Crystal, Symmetry, System, Method, Remark, Substitutional energy [eV]
triclinic Fe-Pt-Sn compound FePt2Sn4, No. 2, "Ni_Fe, 1/4 substitution", GGA-PBEsol, -, -0.8
monoclinic yttrium vanadium oxide (Y2VO5), No. 15, "S_O (site 2 of 5), 1/20 substitution", GGA-PBEsol, -, 2.8
hexagonal YGaO3, No. 185, "C_Ga, 1/6 substitution", GGA-PBEsol, -, 5.1
rhombohedral lanthanum titanium oxide (La4Ti3O12), No. 148, "Ba_La (6-fold site), 1/12 substitution", r²SCAN, -, 4.3
monoclinic ordered Si0.5Sn0.5, No. 6, "Bi_Sn (site 3 of 6), 1/12 substitution", HSE, doubtful, 0.8
cubic Mn-Pd-Cu compound MnPdCu4, No. 216, "Mg_Mn, 1/4 substitution", GGA-PBEsol, -, -1.1
hexagonal perovskite Ba5Ta4O15, -, "Hf_Ta (3-fold site), 1/4 substitution", HSE, doubtful: it includes the strain energy of another functional's geometry, 1.9
Ti2ZnN, P63/mmc, "Ta substituting for Ti, 1 in 16", HSE, doubtful: it includes the strain energy of another functional's geometry, 1.0
B20 PdAl, -, "Na_Pd, 1/16 substitution", GGA-PBEsol, doubtful, 3.0
hexagonal Pt-Ag compound PtAg5, No. 187, "Cu_Ag (site 2 of 3), 1/20 substitution", MS0, doubtful: it includes the strain energy of another functional's geometry, 0.3
monoclinic Ti3NiGe2Si2, No. 6, "Mn_Ni, 1/4 substitution", r²SCAN, -, 0.2
scheelite-type BaMoO4, No. 88, "Pb_Mo, 1/4 substitution", GGA-PBEsol, -, 10.0
MgYZn4, P6/mmm, "Sn substituting for Mg, 1 in 6", HSE, doubtful: it relaxed to a cell whose proportions differ from the given one's by over 8%, 0.2
β-BeH2O2, -, "Se_O (site 2 of 2), 1/16 substitution", MS-B86bl, doubtful: it includes the strain energy of another functional's geometry, 4.2
2H-CuAlO2, -, "P_O, 1/16 substitution", GGA-PBEsol, -, 7.6
orthorhombic lead oxide (Pb3O4), No. 55, "Ga_Pb (site 2 of 2), 1/12 substitution", MACE-MPA-0 (machine-learned potential), -, -0.9
MAX-phase V2GaC, -, "Ni_Ga, 1/8 substitution", PET-OMat-S (machine-learned potential), -, 0.9
monoclinic La-Y-Pt compound La3YPt8, No. 8, "Ni_Pt (site 1 of 4), 1/24 substitution", GGA-PBEsol, -, 0.8
monoclinic magnesium gold fluoride (MgAu2F8), No. 12, "Cl_F (site 1 of 3), 1/24 substitution", rVV10, -, 1.6
SrAuIn2Ge, I4mm, "Y substituting for Sr, 1 in 5", N12, doubtful: it includes the strain energy of another functional's geometry, 0.4
trigonal Hf4In2BN, No. 164, "Si_In, 1/8 substitution", r²SCAN, -, 0.3
rhombohedral lithium barium arsenide (Li4BaAs2), No. 166, "Te_As, 1/14 substitution", HSE, -, -0.2
monoclinic titanium aluminum carbide (Ti3AlC), No. 12, "Sb_Ti, 1/21 substitution", GGA-PBEsol, -, 3.8
tetragonal Sc-Ni-Cu compound ScNiCu, No. 107, "Pt_Cu, 1/9 substitution", r2SCAN+rVV10, -, -1.3
cubic Ta-Sn compound Ta3Sn, No. 223, "Ge_Sn, 1/8 substitution", DFT-LDA, doubtful: it includes the strain energy of another functional's geometry, -0.4
cubic Rh-Sn compound RhSn2, No. 225, "Sb_Sn, 1/16 substitution", OFR2, doubtful: it includes the strain energy of another functional's geometry, 0.0
Ni6AuIn4Bi, P-6m2, "Sn substituting for In (site 2 of 3), 1 in 12", GGA-PBEsol, -, -0.2
monoclinic GeSi13, No. 8, "Ga_Si (site 7 of 7), 1/65 substitution", vdW-DF2, doubtful: it includes the strain energy of another functional's geometry, 0.5
monoclinic ordered Hg0.375Zn0.625Te, No. 8, "Cu_Zn (site 3 of 4), 1/10 substitution", WC, doubtful: it includes the strain energy of another functional's geometry, 1.1
hexagonal Ni3In, -, "Zr_In, 1/6 substitution", GGA-PBEsol, -, -1.4
monoclinic Y-Zn-Al compound Y3Zn4Al7, No. 12, "Hg_Zn (9-fold site), 1/12 substitution", GGA-PBEsol, -, 0.1
Al8As5Sb3, P1, "Sn substituting for Sb (site 3 of 3), 1 in 6", HSE, doubtful: it includes the strain energy of another functional's geometry, 1.6